ZnAl2SnN4 (Pm, monoclinic), Sn-site In, 1 of 4 replaced
functional: DFT (PBEsol)
remark: doubtful
total spin moment per cell: 0.348 μB
largest local magnetic moment (spin contribution): 0.079 μB

Mg2AgAlTe4 (I-42m, tetragonal), Te-site Sb, 1 of 20 replaced
functional: DFT (r2SCAN)
total spin moment per cell: 1 μB
largest local magnetic moment (spin contribution): 0.262 μB

Sc6IrO12 (R-3, rhombohedral), neutral Ir-on-Sc antisite defect, periodic cell with 38 atoms
functional: DFT (PBEsol)
total spin moment per cell: 6 μB
largest local magnetic moment (spin contribution): 0.995 μB

Cd3Zn5S5Se3 (Cm), neutral Zn vacancy (site 4 of 5), 32-atom cell
functional: DFT (LDA)
remark: doubtful
total spin moment per cell: 0.089 μB
largest local magnetic moment (spin contribution): 0.018 μB

BaSi2 (P4332, cubic), Ba-site Er, 1 of 8 replaced
functional: DFT (PBEsol)
remark: doubtful
total spin moment per cell: 2.083 μB

KTe (P63/mmc, hexagonal), Te-site Sb, 1 of 16 replaced
functional: DFT (PBEsol)
total spin moment per cell: 1 μB
largest local magnetic moment (spin contribution): 0.297 μB

In3Ga2P5 (C2), neutral In vacancy (site 2 of 2), 30-atom cell
functional: DFT (LDA)
remark: doubtful: the moment doesn't fit the electron count, so bands are partly filled on this k-mesh
total spin moment per cell: 1.443 μB
largest local magnetic moment (spin contribution): 0.493 μB

Ag3Ga2AlSe6 (I-4), Ge substituting for Ga (site 2 of 3), 1 in 4
functional: PBEsol+D3
remark: doubtful
total spin moment per cell: 0.223 μB
largest local magnetic moment (spin contribution): 0.036 μB

Zn2TiO4 (Fd-3m, cubic), Zn-site Li, 1 of 8 replaced
functional: DFT (r2SCAN)
remark: doubtful: the moment doesn't fit the electron count, so bands are partly filled on this k-mesh
total spin moment per cell: 0.774 μB
largest local magnetic moment (spin contribution): 0.055 μB

Co2P2O7 (P21/c, monoclinic), neutral vacant O site (site 4 of 4), periodic cell with 44 atoms
functional: DFT (r2SCAN)
remark: not the ground state
total spin moment per cell: 24 μB
largest local magnetic moment (spin contribution): 2.676 μB

CsRb2BiF6 (R3, rhombohedral), neutral H interstitial, periodic cell with 40 atoms
functional: DFT (PBEsol)
remark: doubtful
total spin moment per cell: 1 μB

BaSr2CrF8 (P-1, triclinic), neutral Ba-on-Sr antisite defect, periodic cell with 36 atoms
functional: HLE16
total spin moment per cell: 11.99 μB
largest local magnetic moment (spin contribution): 3.918 μB

Zn4SSe3 (P-4m2, tetragonal), Se-site As (site 2 of 2), 1 of 12 replaced
functional: r²SCAN+D3(BJ)-ATM
remark: doubtful
total spin moment per cell: 0.333 μB
largest local magnetic moment (spin contribution): 0.099 μB

Cd3HgZn4Te8 (R3m, rhombohedral), Zn-site Ga (site 2 of 4), 1 of 12 replaced
functional: DFT (PBEsol)
remark: doubtful: it relaxed to a cell whose proportions differ from the given one's by over 8%
total spin moment per cell: 0.368 μB
largest local magnetic moment (spin contribution): 0.075 μB

Al4CO4 (Cmc21), Pb substituting for Al (site 3 of 3), 3.12% Pb
functional: r²SCAN+rVV10
total spin moment per cell: 1 μB
largest local magnetic moment (spin contribution): 0.310 μB

In2Al2NP3 (Pmm2, orthorhombic), P-site C (site 1 of 2), 1 of 12 replaced
functional: r²SCAN+D3(BJ)
remark: doubtful: the moment doesn't fit the electron count, so bands are partly filled on this k-mesh
total spin moment per cell: 0.757 μB
largest local magnetic moment (spin contribution): 0.101 μB

K2PdO2 (Cmc21, orthorhombic), K-site Ba (18-fold site), 1 of 12 replaced
functional: DFT (r2SCAN)
total spin moment per cell: 1 μB
largest local magnetic moment (spin contribution): 0.329 μB

monoclinic InVO4 (C2/m, monoclinic), O-site C (site 4 of 5), 1 of 16 replaced
functional: DFT (PBEsol)
total spin moment per cell: 2 μB

ZrI4 (C2/c, monoclinic), neutral vacant I site (site 3 of 4), periodic cell with 40 atoms
functional: rVV10
total spin moment per cell: 1 μB
largest local magnetic moment (spin contribution): 0.311 μB

K2PtI6 (P4/mnc, tetragonal), I-site Se (5-fold site), 1 of 24 replaced
functional: DFT (PBEsol)
total spin moment per cell: 1 μB
largest local magnetic moment (spin contribution): 0.348 μB

Ba2ZrTiO6 (Fm-3m, cubic), Zr-site Sc, 1 of 4 replaced
functional: DFT (r2SCAN)
remark: doubtful
total spin moment per cell: 0.331 μB
largest local magnetic moment (spin contribution): 0.032 μB

Ba2AlNbO6 (Fm-3m, cubic), Nb-site Mo, 1 of 4 replaced
functional: DFT (r2SCAN)
total spin moment per cell: 1 μB
largest local magnetic moment (spin contribution): 0.632 μB

CaNi4O8 (R-3m, rhombohedral), O-site Si (site 1 of 2), 1 of 16 replaced
functional: DFT (r2SCAN)
remark: doubtful: the moment doesn't fit the electron count, so bands are partly filled on this k-mesh
total spin moment per cell: 8.424 μB
largest local magnetic moment (spin contribution): 1.542 μB

Y3MoO6 (R-3, rhombohedral), Y-site Ti, 16.7% Ti doping
functional: DFT (r2SCAN)
remark: doubtful
total spin moment per cell: 5 μB
largest local magnetic moment (spin contribution): 1.880 μB